Relaxed structures from a DFT study of Ru(PF3)5 adsorbed on Ru(0001) precovered with 5.7 NH per nm²

They can include metastable forms and reference structures, such as a clean host or a free molecule. Learned potentials proposed many of the starting structures, and made any amorphous part.

A slab (F15H9N9P5Ru101), relaxed in rev-vdW-DF2 with the first 50 atoms held:
139
Lattice="13.5531 0 0 -6.7765 11.7373 0 0 0 27.5" pbc="T T F"
Ru 0 1.565 6
Ru 2.711 1.565 6
Ru 5.421 1.565 6
Ru 8.132 1.565 6
Ru 10.842 1.565 6
Ru -1.355 3.912 6
Ru 1.355 3.912 6
Ru 4.066 3.912 6
Ru 6.777 3.912 6
Ru 9.487 3.912 6
Ru -2.711 6.26 6
Ru 0 6.26 6
Ru 2.711 6.26 6
Ru 5.421 6.26 6
Ru 8.132 6.26 6
Ru -4.066 8.607 6
Ru -1.355 8.607 6
Ru 1.355 8.607 6
Ru 4.066 8.607 6
Ru 6.776 8.607 6
Ru -5.421 10.955 6
Ru -2.711 10.955 6
Ru 0 10.955 6
Ru 2.711 10.955 6
Ru 5.421 10.955 6
Ru 1.355 0.782 8.138
Ru 4.066 0.782 8.138
Ru 6.777 0.782 8.138
Ru 9.487 0.782 8.138
Ru 12.198 0.782 8.138
Ru 0 3.13 8.138
Ru 2.711 3.13 8.138
Ru 5.421 3.13 8.138
Ru 8.132 3.13 8.138
Ru 10.843 3.13 8.138
Ru -1.355 5.477 8.138
Ru 1.355 5.477 8.138
Ru 4.066 5.477 8.138
Ru 6.777 5.477 8.138
Ru 9.487 5.477 8.138
Ru -2.711 7.825 8.138
Ru 0 7.825 8.138
Ru 2.711 7.825 8.138
Ru 5.421 7.825 8.138
Ru 8.132 7.825 8.138
Ru -4.066 10.172 8.138
Ru -1.355 10.172 8.138
Ru 1.355 10.172 8.138
Ru 4.066 10.172 8.138
Ru 6.777 10.172 8.138
Ru 5.411 1.562 10.248
Ru 1.364 3.923 10.249
Ru 4.068 3.91 10.243
Ru -0.016 1.555 10.284
Ru 2.734 1.561 10.294
Ru 8.15 1.552 10.288
Ru 10.848 1.552 10.264
Ru -1.354 3.913 10.283
Ru 6.774 3.931 10.292
Ru 9.503 3.923 10.28
Ru -2.713 6.242 10.29
Ru 2.699 6.243 10.293
Ru 5.431 6.247 10.251
Ru 0.01 6.259 10.259
Ru 8.131 6.251 10.259
Ru -4.073 8.618 10.286
Ru -1.335 8.608 10.289
Ru 1.342 8.611 10.279
Ru 4.071 8.626 10.286
Ru 6.783 8.605 10.282
Ru -5.417 10.934 10.278
Ru -2.713 10.96 10.257
Ru 0.002 10.95 10.283
Ru 2.721 10.963 10.264
Ru 5.413 10.956 10.262
Ru 1.365 0.776 12.311
Ru 8.134 3.139 12.314
Ru -2.709 7.824 12.313
Ru 2.707 7.817 12.315
Ru 6.807 0.809 12.378
Ru 0.016 3.091 12.376
Ru 2.712 3.141 12.372
Ru 5.416 3.121 12.37
Ru 10.849 3.204 12.409
Ru 9.566 5.432 12.419
Ru -1.438 5.453 12.408
Ru 4.076 5.468 12.372
Ru 5.385 7.834 12.378
Ru 0.003 7.914 12.419
Ru 8.159 7.908 12.407
Ru -4.137 10.126 12.415
Ru -1.292 10.109 12.408
Ru 1.292 10.137 12.409
Ru 6.843 10.128 12.407
Ru 4.067 0.823 12.485
Ru 9.425 0.796 12.493
Ru 12.244 0.829 12.487
Ru 6.747 5.45 12.487
Ru 1.394 5.46 12.485
Ru 4.092 10.109 12.487
N -0.065 6.318 13.608
N 8.218 6.289 13.611
N -2.726 10.87 13.61
N 5.507 1.622 13.684
N 10.822 1.674 13.667
N 1.367 3.812 13.686
N 5.332 6.297 13.679
N 2.632 10.875 13.667
N 5.535 10.92 13.669
H -0.102 6.31 14.633
H 8.221 6.325 14.636
H -2.687 10.853 14.635
H 5.531 1.622 14.71
H 10.827 1.682 14.692
H 1.348 3.807 14.712
H 5.321 6.308 14.703
H 2.629 10.871 14.692
H 5.527 10.912 14.696
F 1.665 0.679 15.543
F -4.586 9.128 15.926
F -0.43 1.769 16.041
F 4.408 8.915 16.064
F 6.438 7.667 16.384
P 0.614 0.79 16.713
F 10.538 0.191 16.821
P 5.62 8.834 17.076
P -4.885 9.708 17.345
F 1.387 1.899 17.543
F -3.585 10.573 17.526
Ru 6.677 10.684 17.785
P 4.676 11.665 18.078
F 4.88 7.938 18.153
F -4.468 8.462 18.205
F 11.391 1.364 18.703
F 3.608 10.957 18.984
P 7.106 10.684 19.983
F -4.983 11.006 20.49
F 6.894 9.37 20.837
F 6.317 11.672 20.933

A slab (F15H9N9P5Ru101), relaxed in rev-vdW-DF2 with the first 50 atoms held:
139
Lattice="13.5531 0 0 -6.7765 11.7373 0 0 0 27.5" pbc="T T F"
Ru 0 1.565 6
Ru 2.711 1.565 6
Ru 5.421 1.565 6
Ru 8.132 1.565 6
Ru 10.842 1.565 6
Ru -1.355 3.912 6
Ru 1.355 3.912 6
Ru 4.066 3.912 6
Ru 6.777 3.912 6
Ru 9.487 3.912 6
Ru -2.711 6.26 6
Ru 0 6.26 6
Ru 2.711 6.26 6
Ru 5.421 6.26 6
Ru 8.132 6.26 6
Ru -4.066 8.607 6
Ru -1.355 8.607 6
Ru 1.355 8.607 6
Ru 4.066 8.607 6
Ru 6.776 8.607 6
Ru -5.421 10.955 6
Ru -2.711 10.955 6
Ru 0 10.955 6
Ru 2.711 10.955 6
Ru 5.421 10.955 6
Ru 1.355 0.782 8.138
Ru 4.066 0.782 8.138
Ru 6.777 0.782 8.138
Ru 9.487 0.782 8.138
Ru 12.198 0.782 8.138
Ru 0 3.13 8.138
Ru 2.711 3.13 8.138
Ru 5.421 3.13 8.138
Ru 8.132 3.13 8.138
Ru 10.843 3.13 8.138
Ru -1.355 5.477 8.138
Ru 1.355 5.477 8.138
Ru 4.066 5.477 8.138
Ru 6.777 5.477 8.138
Ru 9.487 5.477 8.138
Ru -2.711 7.825 8.138
Ru 0 7.825 8.138
Ru 2.711 7.825 8.138
Ru 5.421 7.825 8.138
Ru 8.132 7.825 8.138
Ru -4.066 10.172 8.138
Ru -1.355 10.172 8.138
Ru 1.355 10.172 8.138
Ru 4.066 10.172 8.138
Ru 6.777 10.172 8.138
Ru 5.411 1.563 10.248
Ru 1.365 3.923 10.249
Ru 4.068 3.91 10.243
Ru -0.016 1.555 10.284
Ru 2.734 1.561 10.294
Ru 8.15 1.552 10.288
Ru 10.848 1.552 10.263
Ru -1.353 3.913 10.283
Ru 6.774 3.931 10.292
Ru 9.503 3.923 10.28
Ru -2.713 6.242 10.29
Ru 2.699 6.243 10.294
Ru 5.431 6.247 10.251
Ru 0.011 6.259 10.259
Ru 8.131 6.251 10.259
Ru -4.073 8.618 10.286
Ru -1.336 8.609 10.289
Ru 1.342 8.611 10.279
Ru 4.071 8.626 10.286
Ru 6.783 8.605 10.282
Ru -5.416 10.934 10.278
Ru -2.713 10.96 10.257
Ru 0.002 10.95 10.283
Ru 2.721 10.963 10.264
Ru 5.413 10.956 10.262
Ru 1.365 0.776 12.311
Ru 8.134 3.139 12.314
Ru -2.709 7.824 12.313
Ru 2.707 7.818 12.315
Ru 6.807 0.809 12.378
Ru 0.016 3.092 12.375
Ru 2.712 3.141 12.372
Ru 5.416 3.121 12.371
Ru 10.849 3.204 12.409
Ru 9.566 5.432 12.419
Ru -1.438 5.453 12.408
Ru 4.077 5.469 12.373
Ru 5.385 7.835 12.378
Ru 0.003 7.914 12.419
Ru 8.159 7.908 12.407
Ru -4.136 10.126 12.415
Ru -1.292 10.109 12.408
Ru 1.292 10.137 12.409
Ru 6.843 10.128 12.406
Ru 4.067 0.823 12.485
Ru 9.425 0.796 12.493
Ru 12.244 0.829 12.486
Ru 6.747 5.45 12.487
Ru 1.394 5.46 12.485
Ru 4.092 10.11 12.487
N -0.065 6.319 13.608
N 8.218 6.289 13.611
N -2.727 10.87 13.611
N 5.507 1.622 13.685
N 10.822 1.674 13.666
N 1.367 3.813 13.686
N 5.332 6.298 13.679
N 2.632 10.876 13.666
N 5.536 10.921 13.669
H -0.102 6.31 14.633
H 8.222 6.325 14.636
H -2.689 10.853 14.636
H 5.532 1.621 14.71
H 10.826 1.683 14.691
H 1.348 3.808 14.712
H 5.322 6.312 14.704
H 2.629 10.872 14.692
H 5.53 10.914 14.697
F 1.634 0.675 15.54
F -4.748 9.096 15.894
F -0.435 1.82 16.027
F 4.269 9.011 16.081
F 6.25 7.7 16.441
P 0.581 0.816 16.706
F 10.477 0.304 16.842
P 5.47 8.909 17.104
P -5.006 9.688 17.315
F 1.378 1.907 17.536
F -3.675 10.507 17.478
Ru 6.595 10.732 17.781
P 11.406 0.038 18.088
F 4.691 8.065 18.194
F -4.621 8.428 18.171
F 11.397 1.487 18.687
F 3.557 11.117 19.026
P 7.047 10.739 19.974
F -5 10.794 20.458
F 13.254 0.166 20.882
F 6.59 9.535 20.892

A slab (F15H9N9P5Ru101), relaxed in rev-vdW-DF2 with the first 50 atoms held:
139
Lattice="13.5531 0 0 -6.7765 11.7373 0 0 0 27.5" pbc="T T F"
Ru 0 1.565 6
Ru 2.711 1.565 6
Ru 5.421 1.565 6
Ru 8.132 1.565 6
Ru 10.842 1.565 6
Ru -1.355 3.912 6
Ru 1.355 3.912 6
Ru 4.066 3.912 6
Ru 6.777 3.912 6
Ru 9.487 3.912 6
Ru -2.711 6.26 6
Ru 0 6.26 6
Ru 2.711 6.26 6
Ru 5.421 6.26 6
Ru 8.132 6.26 6
Ru -4.066 8.607 6
Ru -1.355 8.607 6
Ru 1.355 8.607 6
Ru 4.066 8.607 6
Ru 6.776 8.607 6
Ru -5.421 10.955 6
Ru -2.711 10.955 6
Ru 0 10.955 6
Ru 2.711 10.955 6
Ru 5.421 10.955 6
Ru 1.355 0.782 8.138
Ru 4.066 0.782 8.138
Ru 6.777 0.782 8.138
Ru 9.487 0.782 8.138
Ru 12.198 0.782 8.138
Ru 0 3.13 8.138
Ru 2.711 3.13 8.138
Ru 5.421 3.13 8.138
Ru 8.132 3.13 8.138
Ru 10.843 3.13 8.138
Ru -1.355 5.477 8.138
Ru 1.355 5.477 8.138
Ru 4.066 5.477 8.138
Ru 6.777 5.477 8.138
Ru 9.487 5.477 8.138
Ru -2.711 7.825 8.138
Ru 0 7.825 8.138
Ru 2.711 7.825 8.138
Ru 5.421 7.825 8.138
Ru 8.132 7.825 8.138
Ru -4.066 10.172 8.138
Ru -1.355 10.172 8.138
Ru 1.355 10.172 8.138
Ru 4.066 10.172 8.138
Ru 6.777 10.172 8.138
Ru 5.411 1.563 10.249
Ru 1.365 3.923 10.249
Ru 4.068 3.911 10.243
Ru -0.015 1.555 10.284
Ru 2.733 1.561 10.296
Ru 8.15 1.552 10.288
Ru 10.848 1.551 10.264
Ru -1.354 3.913 10.28
Ru 6.773 3.931 10.293
Ru 9.503 3.923 10.279
Ru -2.714 6.242 10.287
Ru 2.699 6.241 10.295
Ru 5.431 6.247 10.252
Ru 0.011 6.259 10.258
Ru 8.13 6.251 10.259
Ru -4.074 8.619 10.287
Ru -1.335 8.61 10.286
Ru 1.342 8.611 10.277
Ru 4.071 8.626 10.287
Ru 6.783 8.606 10.284
Ru -5.416 10.934 10.28
Ru -2.713 10.961 10.258
Ru 0.001 10.951 10.282
Ru 2.721 10.962 10.265
Ru 5.413 10.956 10.264
Ru 1.364 0.776 12.314
Ru 8.135 3.139 12.314
Ru -2.708 7.824 12.31
Ru 2.706 7.817 12.314
Ru 6.807 0.808 12.377
Ru 0.012 3.089 12.374
Ru 2.715 3.14 12.372
Ru 5.415 3.121 12.372
Ru 10.85 3.202 12.407
Ru 9.568 5.431 12.417
Ru -1.436 5.455 12.403
Ru 4.078 5.47 12.375
Ru 5.384 7.835 12.38
Ru 0.002 7.91 12.413
Ru 8.16 7.907 12.409
Ru -4.138 10.126 12.418
Ru -1.291 10.109 12.406
Ru 1.292 10.139 12.405
Ru 6.843 10.129 12.409
Ru 4.065 0.823 12.488
Ru 9.426 0.797 12.494
Ru 12.245 0.83 12.491
Ru 1.391 5.461 12.486
Ru 6.747 5.451 12.49
Ru 4.088 10.109 12.49
N -0.069 6.32 13.611
N 8.222 6.287 13.611
N -2.724 10.867 13.611
N 5.509 1.621 13.684
N 10.823 1.675 13.671
N 1.366 3.809 13.677
N 5.333 6.302 13.684
N 2.628 10.877 13.669
N 5.532 10.918 13.669
H -0.104 6.306 14.641
H 8.229 6.318 14.637
H -2.702 10.854 14.636
H 5.535 1.62 14.71
H 10.83 1.682 14.698
H 1.344 3.785 14.7
H 5.317 6.329 14.71
H 2.621 10.884 14.696
H 5.532 10.913 14.695
F -2.734 8.104 15.555
F 2.054 7.794 15.81
F -0.95 3.821 16.013
F 0.323 9.465 15.957
F 10.557 5.09 16.098
F 1.989 4.737 16.819
P 0.88 8.236 16.77
P -1.657 4.913 16.912
P -2.302 8.005 17.054
F -2.265 9.538 17.393
Ru -0.536 6.721 17.649
F -3.701 7.655 17.677
F 1.791 9.06 17.774
F -2.215 3.898 17.993
P 1.236 5.395 18.032
F 2.484 5.994 18.771
F 1.036 4.1 18.898
P -0.86 7.086 19.833
F -1.903 8.181 20.3
F 0.355 7.545 20.736
F -1.358 5.911 20.768

A slab (F15H9N9P5Ru101), relaxed in rev-vdW-DF2 with the first 50 atoms held:
139
Lattice="13.5531 0 0 -6.7765 11.7373 0 0 0 27.5" pbc="T T F"
Ru 0 1.565 6
Ru 2.711 1.565 6
Ru 5.421 1.565 6
Ru 8.132 1.565 6
Ru 10.842 1.565 6
Ru -1.355 3.912 6
Ru 1.355 3.912 6
Ru 4.066 3.912 6
Ru 6.777 3.912 6
Ru 9.487 3.912 6
Ru -2.711 6.26 6
Ru 0 6.26 6
Ru 2.711 6.26 6
Ru 5.421 6.26 6
Ru 8.132 6.26 6
Ru -4.066 8.607 6
Ru -1.355 8.607 6
Ru 1.355 8.607 6
Ru 4.066 8.607 6
Ru 6.776 8.607 6
Ru -5.421 10.955 6
Ru -2.711 10.955 6
Ru 0 10.955 6
Ru 2.711 10.955 6
Ru 5.421 10.955 6
Ru 1.355 0.782 8.138
Ru 4.066 0.782 8.138
Ru 6.777 0.782 8.138
Ru 9.487 0.782 8.138
Ru 12.198 0.782 8.138
Ru 0 3.13 8.138
Ru 2.711 3.13 8.138
Ru 5.421 3.13 8.138
Ru 8.132 3.13 8.138
Ru 10.843 3.13 8.138
Ru -1.355 5.477 8.138
Ru 1.355 5.477 8.138
Ru 4.066 5.477 8.138
Ru 6.777 5.477 8.138
Ru 9.487 5.477 8.138
Ru -2.711 7.825 8.138
Ru 0 7.825 8.138
Ru 2.711 7.825 8.138
Ru 5.421 7.825 8.138
Ru 8.132 7.825 8.138
Ru -4.066 10.172 8.138
Ru -1.355 10.172 8.138
Ru 1.355 10.172 8.138
Ru 4.066 10.172 8.138
Ru 6.777 10.172 8.138
Ru 2.7 6.258 10.249
Ru -1.346 8.617 10.249
Ru 1.358 8.606 10.243
Ru -0.008 1.577 10.287
Ru 2.73 1.567 10.287
Ru 5.408 1.568 10.276
Ru 8.137 1.584 10.286
Ru 10.849 1.563 10.283
Ru -1.351 3.892 10.28
Ru 1.353 3.918 10.257
Ru 4.067 3.909 10.281
Ru 6.787 3.92 10.264
Ru 9.479 3.913 10.263
Ru -2.726 6.25 10.285
Ru 5.439 6.247 10.288
Ru 8.138 6.246 10.264
Ru 0.023 6.256 10.296
Ru -4.064 8.607 10.282
Ru 4.063 8.626 10.293
Ru 6.793 8.617 10.28
Ru -5.424 10.937 10.289
Ru -0.012 10.936 10.295
Ru 2.72 10.942 10.252
Ru 5.42 10.946 10.259
Ru -2.7 10.954 10.258
Ru 1.358 0.782 12.312
Ru 6.772 0.775 12.313
Ru -1.346 5.471 12.314
Ru 5.424 7.834 12.315
Ru 9.45 0.792 12.379
Ru 4.068 0.871 12.414
Ru 12.225 0.864 12.408
Ru -0.073 3.083 12.417
Ru 2.774 3.067 12.404
Ru 5.359 3.096 12.403
Ru 10.909 3.086 12.409
Ru 4.096 5.503 12.377
Ru -2.699 7.784 12.377
Ru 0.005 7.834 12.371
Ru 2.704 7.815 12.371
Ru 8.139 7.899 12.41
Ru -4.147 10.149 12.406
Ru 6.856 10.126 12.417
Ru 1.368 10.165 12.373
Ru 8.155 3.067 12.489
Ru 1.354 5.518 12.489
Ru 6.714 5.49 12.495
Ru 9.535 5.524 12.492
Ru 4.035 10.146 12.489
Ru -1.319 10.156 12.483
N 1.34 3.823 13.609
N -2.778 11.018 13.61
N 5.509 10.981 13.611
N 6.695 3.833 13.669
N 9.598 3.874 13.669
N 2.798 6.315 13.686
N 8.111 6.369 13.671
N -1.342 8.505 13.676
N 2.622 10.996 13.686
H 1.358 3.796 14.634
H -2.815 11.022 14.638
H 5.517 11.012 14.636
H 6.694 3.833 14.696
H 9.598 3.867 14.695
H 2.822 6.318 14.711
H 8.116 6.378 14.697
H -1.358 8.481 14.7
H 2.613 11.019 14.711
F 6.551 0.986 15.709
F 1.457 1.314 15.779
F 4.01 2.978 15.888
F -5.448 10.656 16.014
F -0.275 10.347 16.123
F -3.026 8.784 16.495
P 1.89 0.177 16.784
P -0.741 11.7 16.795
P 4.09 2.382 17.331
Ru 3.967 0.151 17.655
F 7.274 0.11 17.775
F 0.668 0.34 17.781
F 5.382 3.131 17.821
P -2.946 9.647 17.804
F 3.006 3.292 18.016
F -1.787 8.868 18.521
F -4.168 9.018 18.564
P 3.983 0.378 19.883
F 4.398 1.762 20.53
F 2.656 0.153 20.714
F -1.863 11.178 20.754

A slab (F15H9N9P5Ru101), relaxed in rev-vdW-DF2 with the first 50 atoms held:
139
Lattice="13.5531 0 0 -6.7765 11.7373 0 0 0 27.5" pbc="T T F"
Ru 0 1.565 6
Ru 2.711 1.565 6
Ru 5.421 1.565 6
Ru 8.132 1.565 6
Ru 10.842 1.565 6
Ru -1.355 3.912 6
Ru 1.355 3.912 6
Ru 4.066 3.912 6
Ru 6.777 3.912 6
Ru 9.487 3.912 6
Ru -2.711 6.26 6
Ru 0 6.26 6
Ru 2.711 6.26 6
Ru 5.421 6.26 6
Ru 8.132 6.26 6
Ru -4.066 8.607 6
Ru -1.355 8.607 6
Ru 1.355 8.607 6
Ru 4.066 8.607 6
Ru 6.776 8.607 6
Ru -5.421 10.955 6
Ru -2.711 10.955 6
Ru 0 10.955 6
Ru 2.711 10.955 6
Ru 5.421 10.955 6
Ru 1.355 0.782 8.138
Ru 4.066 0.782 8.138
Ru 6.777 0.782 8.138
Ru 9.487 0.782 8.138
Ru 12.198 0.782 8.138
Ru 0 3.13 8.138
Ru 2.711 3.13 8.138
Ru 5.421 3.13 8.138
Ru 8.132 3.13 8.138
Ru 10.843 3.13 8.138
Ru -1.355 5.477 8.138
Ru 1.355 5.477 8.138
Ru 4.066 5.477 8.138
Ru 6.777 5.477 8.138
Ru 9.487 5.477 8.138
Ru -2.711 7.825 8.138
Ru 0 7.825 8.138
Ru 2.711 7.825 8.138
Ru 5.421 7.825 8.138
Ru 8.132 7.825 8.138
Ru -4.066 10.172 8.138
Ru -1.355 10.172 8.138
Ru 1.355 10.172 8.138
Ru 4.066 10.172 8.138
Ru 6.777 10.172 8.138
Ru 5.411 1.562 10.248
Ru 1.364 3.923 10.249
Ru 4.067 3.911 10.243
Ru -0.016 1.555 10.284
Ru 2.733 1.561 10.295
Ru 8.15 1.551 10.288
Ru 10.848 1.551 10.264
Ru -1.353 3.913 10.283
Ru 6.773 3.931 10.291
Ru 9.503 3.923 10.279
Ru -2.713 6.242 10.289
Ru 2.699 6.242 10.294
Ru 5.431 6.247 10.251
Ru 0.011 6.259 10.259
Ru 8.131 6.251 10.258
Ru -4.072 8.619 10.287
Ru -1.336 8.609 10.29
Ru 1.342 8.611 10.279
Ru 4.07 8.626 10.285
Ru 6.783 8.606 10.283
Ru -5.416 10.934 10.279
Ru -2.713 10.961 10.257
Ru 0.002 10.951 10.283
Ru 2.721 10.963 10.264
Ru 5.413 10.956 10.263
Ru 1.365 0.776 12.313
Ru 8.134 3.139 12.313
Ru -2.708 7.824 12.314
Ru 2.706 7.818 12.314
Ru 6.806 0.809 12.378
Ru 0.014 3.09 12.377
Ru 2.713 3.141 12.372
Ru 5.414 3.122 12.368
Ru 10.85 3.202 12.407
Ru 9.567 5.432 12.417
Ru -1.439 5.452 12.409
Ru 4.078 5.471 12.374
Ru 5.384 7.834 12.378
Ru 0.003 7.914 12.419
Ru 8.16 7.909 12.406
Ru -4.138 10.126 12.418
Ru -1.292 10.109 12.409
Ru 1.291 10.137 12.409
Ru 6.844 10.129 12.407
Ru 4.064 0.822 12.486
Ru 9.427 0.795 12.493
Ru 12.246 0.829 12.49
Ru 1.394 5.46 12.485
Ru 6.745 5.452 12.486
Ru 4.093 10.108 12.486
N -0.066 6.318 13.607
N 8.218 6.288 13.607
N -2.726 10.868 13.611
N 5.504 1.624 13.68
N 10.823 1.673 13.669
N 1.367 3.812 13.683
N 5.335 6.301 13.684
N 2.635 10.874 13.664
N 5.534 10.918 13.669
H -0.104 6.31 14.632
H 8.224 6.338 14.631
H -2.706 10.845 14.637
H 5.514 1.628 14.705
H 10.841 1.684 14.695
H 1.347 3.792 14.709
H 5.322 6.329 14.71
H 2.635 10.867 14.689
H 5.534 10.912 14.695
F 7.801 3.094 15.528
F 10.029 3.537 16.244
F 8.252 0.117 16.533
F 8.331 5.122 16.697
P 8.561 3.557 16.83
F 5.999 0.813 16.882
P 7.357 0.727 17.669
F 0.296 11.15 18.475
Ru 8.102 2.543 18.775
F 10.277 0.051 18.973
F 5.014 3.777 19.062
F 10.222 4.99 19.452
P 6.085 2.811 19.714
P 9.673 1.286 19.759
F 5.134 1.558 19.886
P 8.852 4.357 19.88
F 7.977 5.659 19.873
F 11.033 1.958 20.211
F 9.381 0.52 21.113
F 5.981 3.386 21.185
F 9.11 4.254 21.423
